When HCO surface species on a NbSi₂(101̄2) slab with silicon termination is calculated with r2SCAN+rVV10//rev-vdW-DF2 (remark: the same calculation in rev-vdW-DF2 missed its lab check), the formation energy (against CH4(g), H2O(g) and H2(g)) is 1.29 eV.
When an Al atom (bonded to 6 O at 1.84 to 2.04 Å; 6.1 Å into the amorphous Al2O3 from the interface) in a stack of amorphous Al2O3 on monolayer WSe2 is calculated with r2SCAN ΔSCF on HSE06+D3(BJ) geometries (remark: atoms' shifts narrowly missed their lab check; one small model of the interface; the frozen core made Al's shifts 12% off in test molecules), the core-level Al 2p binding-energy shift (relative to the mean line inside the amorphous Al2O3) is -0.28 eV.
We ran rev-vdW-DF2 on Ru(101̄5) with adsorbed CHCHCHCHC and found that its shortest bond from adsorbate C to surface Ru is 2.03 Å, its shortest bond from adsorbate H to surface Ru is 1.81 Å, its longest C-C bond length within the adsorbate is 1.48 Å and its longest C-H bond length within the adsorbate is 1.22 Å.
We ran scalar-relativistic MP2 on an isolated He⁰–Sr⁰ atom pair (lowest-lying state found, measured from the free-atom dissociation limit) (remark: not checked against measurements) and found that its interaction energy (1.3 Å apart) is 9.061 eV, its interaction energy (1.4 Å apart) is 6.407 eV, its interaction energy (1.5 Å apart) is 4.543 eV, its interaction energy (1.6 Å apart) is 3.247 eV, its interaction energy (1.8 Å apart) is 1.741 eV and its interaction energy (2 Å apart) is 1.030 eV.
We ran ωB97M-V//ωB97X-D3(BJ) on gaseous HfH⁺ (cation of: hafnium monohydride) (remark: spin-contaminated) and found that its ground-state spin multiplicity is 1.
We ran PBEsol on HSE06 geometries on Alᵢ in 2H-AlN (charge 0, spin 1/2, about Cs symmetry, nucleus: Al with 4 N at 1.89 to 2.12 Å and 1 Al at 2.48 Å, 3.0 Å from the atom with the most spin, mean of 2 alike) and found that its quadrupole coupling eQVzz/h of ²⁷Al is 11.9 MHz and its net spin on the atom (in its Voronoi cell) is 0.067 electrons.
We ran r2SCAN+rVV10 on ZnEt2 adsorbed on diamond(100)-(2×1), with one H on each dimer atom (molecular adsorbate, areal density 0.99 nm⁻²) and found that its net Bader charge on the adsorbate is -0.01 e and its vacuum level shift on adsorption is 0.01 eV.
We ran transition-state theory on optB88-vdW//r2SCAN+rVV10 on tetrakis(dimethylamido)hafnium adsorbed on a full inhibitor layer of pyridine (bound by pyridine → C5H4N* + ½ H2; 4.7 per nm²) on bare copper(111) (supercell area of 1.48 nm²) (remark: not checked against measurements; with estimated vibrations) and found that its log10 of the rate constant of molecular desorption in s⁻¹ (150 °C) is 10.7 and its log10 of the rate constant of molecular desorption in s⁻¹ (250 °C) is 12.3.